Simulation summary

Q: What does HISS give for an N dangling bond (backed by two Si) near the interface of SiO2 on Si3N4 (model 2) (at a depth of 1.6 Å in amorphous Si3N4 from interface 2) (remark: one site in one model; one charge is only metastable; the glass itself may hold the carrier; the same calculation in HSE06 missed its lab check)?
A: The (+1/0) charge transition level above the a-Si3N4 VBM is -0.27 eV.

Q: What does HISS give for V_Hf in hafnium zirconate (HfZrO4) [Pc, #7] (net magnetization 1 μB (q = -1), 0 μB (q = -2)) (remark: this method missed its lab check)?
A: The (-/2-) defect level above the top of the valence band is 2.43 eV and the (-/2-) defect level below the bottom of the conduction band is 4.06 eV.

Task: estimate the PBEsol ΔSCF on r2SCAN+rVV10 geometries result for a Hf atom (in C6H18HfN3; bonded to 3 N, and to As of the surface) of the adsorbed product of the step Hf(NMe2)4 → Hf(NMe2)3* + NMe2* on bare InAs(110) (coverage 0.64 per nm²) (remark: not checked against measurements; the product may have lower forms; less sure for a transition metal in a compound).
Answer: BE(Hf 4f7/2) − BE(Hf 4f7/2, Hf bonded to 4 N in gaseous Hf(NMe2)4) -0.04 eV

Task: estimate the rev-vdW-DF2//r2SCAN+rVV10 result for the reaction HfH3* + F* → Hf vacancy + HfH3F(g) at a top Hf atom (originally bonded to 6 F) on HfF4 surface with (-111) orientation (periodic surface cell, 1.78 nm² in area) (remark: not checked against measurements).
Answer: etch product desorption energy 3.22 eV

Task: estimate the transition-state theory on rev-vdW-DF2//r2SCAN+rVV10 result for the reaction CH3* + H* → CH4(g) (recombinative desorption) at an adatom and the nearest rest atom (Ge-CH3 and Ge-H) on otherwise clean Ge(111)2×2 with adatoms (slab model with a 1.66 nm² lateral cell) (remark: r2SCAN+rVV10 missed its lab check on barriers).
Answer: log₁₀ of the first-order rate constant for barrier crossing at 300 °C, in s⁻¹ -3.7, log₁₀ of the first-order rate constant for barrier crossing at 400 °C, in s⁻¹ -1.2 and log₁₀ of the first-order rate constant for barrier crossing at 500 °C, in s⁻¹ 0.7

Task: estimate the ωB97M-V/SMD//B3LYP-D4 with no outer waters result for aqueous [Mn(C2H4NO2)2(H2O)2] (distorted octahedral, sextet, ligand bound by 2 amine N and 2 carboxyl O; ligand, in any protonation state: glycinate).
Answer: WBI of the Mn–O bond to the ligand's carboxyl group 0.18, Wiberg bond order between manganese and the ligand's amine nitrogen 0.18 and manganese–water Wiberg bond order (WBO) 0.13

Task: estimate the r²SCAN result for cubic zinc telluride (ZnTe) [F-43m, #216] (under uniaxial tension along [110], all other stress components relaxed).
Answer: volumetric strain at a tensile strain of 15% 5.1 %, volumetric strain at a tensile strain of 17.5% 5.5 %, volumetric strain at a tensile strain of 20% 5.9 %, volumetric strain at a tensile strain of 22.5% 5.9 %, volumetric strain at a tensile strain of 25% 6.1 % and volumetric strain at a tensile strain of 27.5% 6.1 %

Task: estimate the LAK on r2SCAN geometries result for an O atom (bonded to 2 In and 1 Ga; 2.73 Å from the defect) at interstitial H (charge -1; as a hydroxyl; nearest metals Zn at 2.5 Å, Ga at 2.7 Å, In at 2.7 Å, Zn at 2.7 Å and In at 2.9 Å) in a-InGaZnO (In:Ga:Zn = 3:1:1) (remark: such values missed their lab check; a learned potential made the glass; it may ionize in a larger cell; metals trap two of the electrons, and in HSE06 such forms are almost never as stable as charge +1).
Answer: NQCC C_Q for ¹⁷O 1.84 MHz

Task: estimate the LAK on r2SCAN geometries result for the nearest metal to an H on metal at an O vacancy holding two H (charge 0) in a-InGaZnO (In:Ga:Zn = 5:1:6) (remark: such values missed their lab check; a learned potential made the glass; some sites include a lasting rearrangement of the glass).
Answer: mean abs(C_Q) of ⁶⁷Zn for 6 sites with Zn as that atom 18.6 MHz, smallest absolute ⁶⁷Zn quadrupole coupling constant C_Q among 6 sites occupied by Zn 5.5 MHz, highest absolute value of C_Q(⁶⁷Zn) across 6 Zn-occupied sites 33.9 MHz, variability (1 SD) in the magnitude of the ⁶⁷Zn QCC (C_Q) across 6 Zn-occupied sites 9.7 MHz, size of the quadrupole coupling C_Q of ⁶⁷Zn, mean over the 3 sites where it's bonded to 3 O and 1 H 21.0 MHz and size of the quadrupole coupling C_Q of ⁶⁷Zn, mean over the 3 sites where it's bonded to 4 O and 1 H 16.2 MHz

Q: What does RPBE//r2SCAN+rVV10 give for a neutral Al atom on Ge's site in clean Ge(111)-(2×2) with adatoms (slab model with a 1.66 nm² lateral cell) (remark: r2SCAN+rVV10 missed its lab check; may include the trapping of the dopant's carrier)?
A: The E_seg (layer 6 → adatom site), negative if favorable is -0.06 eV, the layer-6-to-top-layer segregation energy at an adatom-bearing site, negative if favourable is 0.09 eV, the E_seg (layer 6 → layer 1, threefold site), negative if favorable is 0.72 eV, the segregation energy, 6th atomic layer → 2nd atomic layer (negative = favourable) is 0.37 eV and the energy change on moving the atom from the sixth layer to the third layer is -0.10 eV.

Task: estimate the r²SCAN result for the (As_Ga–N_As) defect complex in gallium(III) arsenide (GaAs) (minimum-energy configuration at every charge state).
Answer: Ω_rel at q = 0 -17.1 Å^3, dE_f/dε for biaxial strain in the (001) plane, tension positive, q = 0 89 meV/%, lowest slope of formation energy vs. tensile strain among defect orientations, uniaxial stress along [110], charge 0 -19 meV/% and strain derivative of the defect formation energy for uniaxial stress along [110] (tensile strain positive), charge state 0, maximum over defect orientations 106 meV/%

Task: estimate the r2SCAN+rVV10 result for the reaction Si-F + H2S → Si-SH + HF of one molecule with one Si-F bond in FSG (SiOF) with 7 at.% F (modeled as Si36F8O68) (at one 1.58 Å bond picked as typical, with the attacked Si bonded to F at 1.58, O at 1.60, O at 1.60 and O at 1.62 Å, and the leaving F to 1 Si, at the transition state) (remark: the glass is a bond-switching model).
Answer: partial-Hessian imaginary frequency (remaining host atoms fixed) 555 1/cm, Si–F distance (attacked atom to leaving atom) 1.99 Å, interatomic distance from the attacked Si center to the S of the reacting molecule 2.32 Å, d(S_molecule–H_transferred) 1.58 Å and internuclear distance r from the migrating H to the leaving-group F 1.19 Å

Task: estimate the HSE result for Fe on Ga's site next to interstitial F in wurtzite GaN [P63mc] (net spin 3 μB at charge +1 and 4 μB at charge 0, in a metastable form at charge 0) (remark: the same atoms are lower as another defect; may be a broken-symmetry spin state; the pair isn't bound at some charges; from an extrapolated curve; such barriers missed their lab check, and real ones can be far lower).
Answer: classical barrier for electron capture at charge state +1 (configuration-coordinate diagram) 1.68 eV, Marcus electron-capture barrier, q = +1 1.65 eV and Marcus barrier for hole capture in charge state 0 0.05 eV

Task: estimate the ωB97M-V//ωB97X-D3(BJ) result for the gas-phase silylation Ti(N(CH3)2)2Cl2 + Si2H6 → Ti(N(CH3)2)(SiH3)Cl2 + SiH3N(CH3)2 (remark: not checked against measurements).
Answer: 298 K reaction enthalpy 57.0 kJ/mol, ΔG of reaction at 100 °C and 1 bar 51.1 kJ/mol, ΔG of reaction at 200 °C and 1 bar 49.7 kJ/mol, ΔG of reaction at 300 °C and 1 bar 48.4 kJ/mol and ΔG of reaction at 400 °C and 1 bar 47.2 kJ/mol

Task: estimate the rev-vdW-DF2 result for the surface step H2* → 2 H* over mixed Al/Ni-terminated NiAl(110) carrying 8.5 CH3 per nm² (slab area 0.94 × 10⁻¹⁴ cm² per cell) (remark: DFT didn't follow the whole path).
Answer: breaking H–H bond length in the transition state 0.78 Å, modulus of the imaginary harmonic frequency of the transition structure on a rigid slab 361 1/cm, q_Bader(ads) at the TS -0.03 e and ZPE(TS) − ZPE(reactant state) 0.06 eV

Q: What does RPBE give for grain-boundary diffusion of Ti along the (10-12)[1-210] symmetric tilt boundary of hcp Ru (remark: the same calculation in r2SCAN missed its lab check)?
A: The E_m(Ti_Ru–V_Ru) along [1-210] is 2.10 eV, the E_m(Ti_Ru–V_Ru) along [10-1-1] is 2.53 eV and the migration energy of the Ti interstitial or interstitialcy along [1-210] is 0.70 eV.